Computed values

compound & symmetry & case & method & remark & result \\
\hline
alpha-quartz GeO2 & P3121 & Hf on Ge's site next to Si on Ge's site, charge +1, spin 1/2, about C1 symmetry, nucleus: O with 1 Si at 1.69 Å and 1 Hf at 2.10 Å, with the most spin & r2SCAN on HSE06 geometries & HSE06, which gave the structure, may spread the hole too far; in a test radical the isotropic part was over 25% off the all-electron value & isotropic ¹⁷O hyperfine constant A_iso -67.4 MHz; A_dip(¹⁷O) (A∥ = A_iso + 2A_dip) -87.8 MHz \\
α-cristobalite SiO₂(101) surface with 4.9 single silanol groups per nm² & - & C atom (in C2H5OSb; bonded to 2 H, O and C) of the adsorbed product of the step O-Sb(OEt)2* + H → O-Sb(OEt)* + EtOH (earlier: Sb(OEt)3 binds at O-H and loses OEt as EtOH), surface coverage 0.61 nm⁻² & r2SCAN on r2SCAN+rVV10 geometries & the product may have lower forms; less sure, as electrons probably drifted into a level that the hole pulls down & C Bader charge (core-hole state, incl. hole charge) -0.52 e; core-hole-induced increase in the adsorbate's Bader electron count (overestimates CT) 0.09 \\